Simulation summary

Q: What does r2SCAN meta-GGA give for hexagonal intermetallic ZrAuGa (P-6m2, hexagonal)?
A: The optical absorption per unit volume of a small spherical particle in water between 400 and 700 nm is 12 μm²/μm³ and the optical absorption per unit volume of a small spherical particle in water between 700 and 1350 nm is 3.4 μm²/μm³.

Task: estimate the r2SCAN meta-GGA result for cubic intermetallic SrLaAuIn (F-43m, cubic).
Answer: optical absorption per unit volume of a small spherical particle in water between 400 and 700 nm 30 μm²/μm³ and optical absorption per unit volume of a small spherical particle in water between 700 and 1350 nm 6.5 μm²/μm³

Task: estimate the r2SCAN meta-GGA result for tetragonal intermetallic Nb3Ga2 (P4/mbm, tetragonal).
Answer: optical absorption per unit volume of a small spherical particle in water between 400 and 700 nm 12 μm²/μm³ and optical absorption per unit volume of a small spherical particle in water between 700 and 1350 nm 5.1 μm²/μm³

Q: What does r2SCAN meta-GGA give for rhombohedral intermetallic FeCu3 (R-3m, rhombohedral)?
A: The optical absorption per unit volume of a small spherical particle in water between 400 and 700 nm is 21 μm²/μm³ and the optical absorption per unit volume of a small spherical particle in water between 700 and 1350 nm is 3.6 μm²/μm³.

Q: What does r2SCAN meta-GGA give for orthorhombic intermetallic Y6Ru5Au (Immm, orthorhombic)?
A: The optical absorption per unit volume of a small spherical particle in water between 400 and 700 nm is 20 μm²/μm³ and the optical absorption per unit volume of a small spherical particle in water between 700 and 1350 nm is 6.1 μm²/μm³.

Task: estimate the r2SCAN meta-GGA result for cubic intermetallic HfCrCo4 (F-43m, cubic).
Answer: optical absorption per unit volume of a small spherical particle in water between 400 and 700 nm 14 μm²/μm³ and optical absorption per unit volume of a small spherical particle in water between 700 and 1350 nm 3.6 μm²/μm³

Q: What does r2SCAN meta-GGA give for orthorhombic nickel silicide (NiSi2) (Cmce, orthorhombic)?
A: The optical absorption per unit volume of a small spherical particle in water between 400 and 700 nm is 10 μm²/μm³ and the optical absorption per unit volume of a small spherical particle in water between 700 and 1350 nm is 5.5 μm²/μm³.

Q: What does r2SCAN meta-GGA give for FePtAl (Cmcm)?
A: The optical absorption per unit volume of a small spherical particle in water between 400 and 700 nm is 19 μm²/μm³ and the optical absorption per unit volume of a small spherical particle in water between 700 and 1350 nm is 4.8 μm²/μm³.

Task: estimate the r2SCAN meta-GGA result for V12RhGe3 (Pmmm).
Answer: optical absorption per unit volume of a small spherical particle in water between 400 and 700 nm 11 μm²/μm³ and optical absorption per unit volume of a small spherical particle in water between 700 and 1350 nm 3.0 μm²/μm³

Task: estimate the r2SCAN meta-GGA result for monoclinic calcium zinc silicide (Ca3Zn2Si4) (C2/m, monoclinic).
Answer: optical absorption per unit volume of a small spherical particle in water between 400 and 700 nm 12 μm²/μm³ and optical absorption per unit volume of a small spherical particle in water between 700 and 1350 nm 7.1 μm²/μm³

Task: estimate the r2SCAN+rVV10 result for rhombohedral Sn2SbTe (R-3m, rhombohedral).
Answer: optical absorption per unit volume of a small spherical particle in water between 400 and 700 nm 7.9 μm²/μm³ and optical absorption per unit volume of a small spherical particle in water between 700 and 1350 nm 2.5 μm²/μm³

Q: What does r2SCAN meta-GGA give for Hf2MoCo (P4/mmm)?
A: The optical absorption per unit volume of a small spherical particle in water between 400 and 700 nm is 12 μm²/μm³ and the optical absorption per unit volume of a small spherical particle in water between 700 and 1350 nm is 5.9 μm²/μm³.

Task: estimate the r2SCAN meta-GGA result for Sc4Pd2Ga (R-3m).
Answer: optical absorption per unit volume of a small spherical particle in water between 400 and 700 nm 22 μm²/μm³ and optical absorption per unit volume of a small spherical particle in water between 700 and 1350 nm 7.0 μm²/μm³

Task: estimate the r2SCAN meta-GGA result for monoclinic lithium silver ruthenium oxide (LiAg3Ru2O6) (C2/m, monoclinic).
Answer: optical absorption per unit volume of a small spherical particle in water between 400 and 700 nm 9.1 μm²/μm³ and optical absorption per unit volume of a small spherical particle in water between 700 and 1350 nm 3.7 μm²/μm³

Q: What does r2SCAN meta-GGA give for tetragonal intermetallic VNi9Zn2 (P4/mmm, tetragonal)?
A: The optical absorption per unit volume of a small spherical particle in water between 400 and 700 nm is 12 μm²/μm³ and the optical absorption per unit volume of a small spherical particle in water between 700 and 1350 nm is 2.3 μm²/μm³.

Task: estimate the r2SCAN meta-GGA result for monoclinic intermetallic Rh4IrPt3 (C2/m, monoclinic).
Answer: optical absorption per unit volume of a small spherical particle in water between 400 and 700 nm 7.3 μm²/μm³ and optical absorption per unit volume of a small spherical particle in water between 700 and 1350 nm 1.5 μm²/μm³

Task: estimate the r2SCAN meta-GGA result for orthorhombic zirconium cobalt silicide (ZrCoSi2) (Immm, orthorhombic).
Answer: optical absorption per unit volume of a small spherical particle in water between 400 and 700 nm 9.5 μm²/μm³ and optical absorption per unit volume of a small spherical particle in water between 700 and 1350 nm 5.5 μm²/μm³

Q: What does r2SCAN+rVV10 give for monoclinic yttrium telluride (YTe2) (C2/m, monoclinic)?
A: The optical absorption per unit volume of a small spherical particle in water between 400 and 700 nm is 7.3 μm²/μm³ and the optical absorption per unit volume of a small spherical particle in water between 700 and 1350 nm is 2.7 μm²/μm³.

Task: estimate the r2SCAN meta-GGA result for rhombohedral intermetallic CeSc3Ru3 (R3m, rhombohedral).
Answer: optical absorption per unit volume of a small spherical particle in water between 400 and 700 nm 9.9 μm²/μm³ and optical absorption per unit volume of a small spherical particle in water between 700 and 1350 nm 3.8 μm²/μm³

Q: What does r2SCAN meta-GGA give for tetragonal scandium rhodium antimonide (ScRh2Sb) (I4/mmm, tetragonal)?
A: The optical absorption per unit volume of a small spherical particle in water between 400 and 700 nm is 12 μm²/μm³ and the optical absorption per unit volume of a small spherical particle in water between 700 and 1350 nm is 2.9 μm²/μm³.

Q: What does r2SCAN meta-GGA give for tetragonal intermetallic ScMgPt4Ga2 (P4/mmm, tetragonal)?
A: The optical absorption per unit volume of a small spherical particle in water between 400 and 700 nm is 20 μm²/μm³ and the optical absorption per unit volume of a small spherical particle in water between 700 and 1350 nm is 4.2 μm²/μm³.

Q: What does r2SCAN+rVV10 give for CuBr3 (P-1)?
A: The optical absorption per unit volume of a small spherical particle in water between 400 and 700 nm is 21 μm²/μm³ and the optical absorption per unit volume of a small spherical particle in water between 700 and 1350 nm is 7.6 μm²/μm³.

Q: What does r2SCAN meta-GGA give for tetragonal intermetallic La2Pd3Zn4In (P-4m2, tetragonal)?
A: The optical absorption per unit volume of a small spherical particle in water between 400 and 700 nm is 24 μm²/μm³ and the optical absorption per unit volume of a small spherical particle in water between 700 and 1350 nm is 4.5 μm²/μm³.

Q: What does r2SCAN meta-GGA give for PtIn3Ga3Ge2 (P-62m)?
A: The optical absorption per unit volume of a small spherical particle in water between 400 and 700 nm is 7.4 μm²/μm³ and the optical absorption per unit volume of a small spherical particle in water between 700 and 1350 nm is 1.9 μm²/μm³.